Calculated properties

TiN (space group P-6m2)
functional: PET-OMat-S (machine-learned potential)
lowest optical phonon at the zone centre (negative if imaginary): 501.9 cm⁻¹